Simulation summary

We ran PET-MAD-S 1.6 (machine-learned potential) on Be2Zn2SeTe3 (Cm) and found that its softest optical mode frequency at q = 0 (negative if unstable) is 55.76 cm^-1. We ran SevenNet-0 (machine-learned potential) on Bi2Ba3O5Se (#123) and found that its softest optical mode frequency at q = 0 (negative if unstable) is -43.80 cm^-1. When BiTeH (P-1) is calculated with LDA, the softest optical mode frequency at q = 0 (negative if unstable) is 17.95 cm^-1. We ran r2SCAN on InAl4P3As2 (Imm2) (-3.6% biaxial strain in the (001) plane) and found that its softest optical mode frequency at q = 0 (negative if unstable) is 62.00 cm^-1. When ordered ZnSe0.75Te0.25 (#25) (shear strain of +5.4% between the [100] and [001] directions) is calculated with LDA, the softest optical mode frequency at q = 0 (negative if unstable) is 54.16 cm^-1. When ordered Cd0.75Hg0.25Se (#160) is calculated with SevenNet-0 (machine-learned potential), the softest optical mode frequency at q = 0 (negative if unstable) is 21.83 cm^-1. When dilithium peroxide (#136) (under uniaxial strain of +1.6% in the [100] direction, other dimensions fixed) is calculated with r2SCAN, the softest optical mode frequency at q = 0 (negative if unstable) is 129.9 cm^-1. We ran PBEsol on Cu2BeSiTe4 (#121) and found that its softest optical mode frequency at q = 0 (negative if unstable) is 63.03 cm^-1.